DFT results

According to GGA-PBEsol, the neutral Al vacancy (site 4 of 4) in monoclinic Sc3HfAl8 intermetallic [Cm, No. 8] (36-atom cell, from the pure elements) has an E_form of 2.0 eV.
According to GGA-PBEsol, the neutral Cd vacancy (site 1 of 3) in trigonal Cd5ZnSe5Te [P3, No. 143] (36-atom cell, from the pure elements) has an E_form of 2.9 eV.